Simulation summary

compound  system  functional  remark  hole mobility perpendicular to the strained plane at 300 K [cm²/Vs]  expt.
c-boron nitride  -0.5% biaxial strain in the (001) plane  PBEsol on HSE06 bands + SOC  doubtful  425.4  BN (cubic, F-43m): hole mobility = 500 cm²/(V s) (300 K, p-type, acceptor concentration 5e18 cm-3)